With HSE06 (partly with r2SCAN force constants) + T-matrix and Boltzmann transport, we obtain for a vacancy on N's site in BN [F-43m] (charge +1, no free-carrier scattering, 1e20 defects/cm³) (remark: the same calculation in r2SCAN missed its lab check on dopants that give free carriers; the defect's scattering is probably a little low; from a small supercell, whose images affect the defect strongly; a lower structure may have been missed; this charge state may not be the stable one) a reduction of the lattice thermal conductivity at 300 K of 52 % and an added thermal resistivity at 300 K of 1.2 m K/kW.